Calculated properties

When a P self-interstitial in ordered Ga0.75Al0.25P [P-43m, No. 215] is calculated with r2SCAN with HSE06 band edges, the zero-phonon line energy E_ZPL for capture of an electron by the defect with charge +1 is 1.17 eV, the reorganization energy for electron capture by the q = +1 defect is 0.67 eV, the emission peak energy for radiative electron capture in charge state +1 is 0.50 eV and the emission linewidth at 300 K for electron capture by the +1 charge state is 0.44 eV.
When a RuBa3O7(101) slab [P4/mbm, No. 127] (top layer BaO, then O) is calculated with r2SCAN meta-GGA, the surface energy γ is 0.58 J m⁻².